At the HSE06 on r2SCAN geometries level, a Ga atom (bonded to 5 O at 1.88 to 2.29 Å) in amorphous InGaZnO4 of low density (5.53 g/cm³) (defect-free, quenched sample 4) (remark: such values missed their lab check; a learned potential made the glass) shows a quadrupole interaction constant C_Q of the ⁷¹Ga nucleus of 7.0 MHz. According to r2SCAN+rVV10, atomic H adsorbed on amorphous SiO2 with 4.1 F per nm² (adsorbate surface density 0.69 × 10¹⁸ m⁻²) (remark: distant slab atoms move, so it may depend on the cell's size; one small patch, and a learned potential made the glass; the surface is metastable, as it has a lower form; a bond of the surface opens) has a shortest bond from adsorbate H to surface O of 0.96 Å. According to r2SCAN+rVV10, an m-HfO2 (111) slab in vacuum (P21/c, 5 cation layers) (4 O replaced by NH on each surface per 49 Å² cell) (remark: not checked against measurements) has an effective coordination number (ECoN) of cation layer 1, counted from the surface (average of the two surfaces) of 5.6, an effective coordination number (ECoN) of cation layer 2, counted from the surface (average of the two surfaces) of 6.8 and an effective coordination number (ECoN) of cation layer 3, counted from the surface (average of the two surfaces) of 6.7.